Computed values

Calculations on BiGaSe2Te (Cm) with HSE06+D3(BJ) yield a calculated band-gap energy of 0.8 eV.

Calculations on W4Mo3N7 (P3m1) with revTPSS yield a calculated band-gap energy of 0.0 eV.